Crystal; Symmetry; Theory; Result
Ba₆Sb₂AsI₃; #12; r2SCAN+rVV10; "minimum Ba–As interatomic distance 3.28 Å; minimum Ba–Sb interatomic distance 3.41 Å; minimum Ba–I interatomic distance 3.67 Å"
Y2Ag2US6; C2/m; DFT (r2SCAN); "minimum Ag–S interatomic distance 2.46 Å; minimum U–S interatomic distance 2.71 Å; minimum Y–S interatomic distance 2.74 Å"
RhMn₃Te₈; #166; r2SCAN+rVV10; "minimum Rh–Te interatomic distance 2.66 Å; minimum Mn–Te interatomic distance 2.69 Å"
U₃AgLi₄S₈; #166; DFT (r2SCAN); "minimum Li–S interatomic distance 2.68 Å; minimum U–S interatomic distance 2.72 Å; minimum Ag–S interatomic distance 2.80 Å"
C₁₄H₈N₂O₆U; #2; r2SCAN+rVV10; "minimum H–C interatomic distance 1.08 Å; minimum C–O interatomic distance 1.26 Å; nearest-neighbour N–N distance 1.26 Å; nearest-neighbour C–C distance 1.38 Å; minimum U–O interatomic distance 1.78 Å"
Cd₂OSe; #62; DFT (r2SCAN); "minimum Cd–O interatomic distance 2.15 Å; minimum Cd–Se interatomic distance 2.66 Å"
Cs3Hg2Br7; Cmmm; r2SCAN+rVV10; "minimum Hg–Br interatomic distance 2.70 Å; minimum Cs–Br interatomic distance 3.66 Å"
Bi₂GaIn₉; #123; DFT (r2SCAN); "minimum In–Ga interatomic distance 3.20 Å; nearest-neighbour In–In distance 3.20 Å; minimum In–Bi interatomic distance 3.34 Å"
Na3GdCl6; R3; r2SCAN+rVV10; "minimum Gd–Cl interatomic distance 2.66 Å; minimum Na–Cl interatomic distance 2.72 Å"
NiZr₂As; #38; DFT (r2SCAN); "minimum Ni–As interatomic distance 2.41 Å; minimum Zr–Ni interatomic distance 2.73 Å; minimum Zr–As interatomic distance 2.75 Å"
SnGa₂Au₆; #12; DFT (r2SCAN); "minimum Au–Ga interatomic distance 2.64 Å; minimum Au–Sn interatomic distance 2.80 Å"
Np₃FrO₉; #2; r2SCAN+U; "minimum Np–O interatomic distance 1.91 Å; minimum Fr–O interatomic distance 3.50 Å"
Ga₃AuY₂; #69; DFT (r2SCAN); "nearest-neighbour Ga–Ga distance 2.47 Å; minimum Au–Ga interatomic distance 2.55 Å; minimum Y–Ga interatomic distance 3.13 Å; minimum Y–Au interatomic distance 3.14 Å"
Zr5Ti4Ir4; I4/m; DFT (r2SCAN); "minimum Ti–Ir interatomic distance 2.56 Å; minimum Zr–Ir interatomic distance 2.70 Å"
Pd₆NiSb₂; #166; DFT (r2SCAN); "minimum Ni–Sb interatomic distance 2.55 Å; minimum Pd–Sb interatomic distance 2.61 Å; minimum Ni–Pd interatomic distance 2.66 Å"
La2SnAs; Cmcm; r2SCAN+rVV10; "minimum La–As interatomic distance 2.95 Å; nearest-neighbour Sn–Sn distance 3.01 Å"
Am (americium); #194; DFT (r2SCAN); nearest-neighbour Am–Am distance 3.62 Å
In₃PtSr₃; #12; DFT (r2SCAN); "minimum Pt–In interatomic distance 2.74 Å; nearest-neighbour In–In distance 3.07 Å; minimum Sr–Pt interatomic distance 3.25 Å; minimum Sr–In interatomic distance 3.41 Å"
NbTi₂MnO₈; #65; r2SCAN+U; "minimum Ti–O interatomic distance 1.88 Å; minimum Mn–O interatomic distance 1.96 Å; minimum Nb–O interatomic distance 1.97 Å"
ScPbCsTe₃; #11; r2SCAN+rVV10; "minimum Sc–Te interatomic distance 2.88 Å; minimum Pb–Te interatomic distance 2.94 Å; minimum Cs–Te interatomic distance 3.69 Å"
C₂₀H₁₆O₂; #2; r2SCAN+rVV10; "minimum C–H interatomic distance 1.08 Å; minimum C–O interatomic distance 1.22 Å; nearest-neighbour C–C distance 1.35 Å"
Fe₄YLa; #216; DFT (r2SCAN); "nearest-neighbour Fe–Fe distance 2.63 Å; minimum La–Fe interatomic distance 3.09 Å; minimum Y–Fe interatomic distance 3.09 Å"
Gd₃Li₄Si₄; #71; DFT (r2SCAN); "nearest-neighbour Si–Si distance 2.37 Å; nearest-neighbour Li–Li distance 2.55 Å; minimum Li–Si interatomic distance 2.58 Å; minimum Gd–Si interatomic distance 3.04 Å; minimum Li–Gd interatomic distance 3.04 Å"
SnAg₂Ca₃; #123; DFT (r2SCAN); "minimum Ca–Ag interatomic distance 3.19 Å; minimum Ca–Sn interatomic distance 3.31 Å"
Zr₄CN; #74; DFT (r2SCAN); "minimum Zr–N interatomic distance 2.27 Å; minimum Zr–C interatomic distance 2.28 Å"
NbFeRbS₃; #11; DFT (r2SCAN); "minimum Fe–S interatomic distance 2.27 Å; minimum Nb–S interatomic distance 2.47 Å; minimum Rb–S interatomic distance 3.25 Å"
C₁₁H₁₅CuN₃O₅; #2; r2SCAN+rVV10; minimum N–Cu interatomic distance 1.90 Å
PtRb₄O₄; #87; DFT (r2SCAN); "minimum Pt–O interatomic distance 1.95 Å; minimum Rb–O interatomic distance 2.71 Å"
Ag₂Ba₈Ge; #8; DFT (r2SCAN); "minimum Ba–Ge interatomic distance 3.34 Å; minimum Ba–Ag interatomic distance 3.35 Å"
CuH₂P₂O₇; #15; r2SCAN+rVV10; "minimum H–O interatomic distance 1.00 Å; minimum P–O interatomic distance 1.51 Å; minimum Cu–O interatomic distance 1.92 Å"
Bi₂Mg; #63; r2SCAN+rVV10; "minimum Mg–Bi interatomic distance 2.98 Å; nearest-neighbour Bi–Bi distance 3.26 Å"
Al₆AuCuY₂; #99; DFT (r2SCAN); "minimum Cu–Al interatomic distance 2.34 Å; minimum Au–Al interatomic distance 2.45 Å; minimum Y–Al interatomic distance 3.10 Å"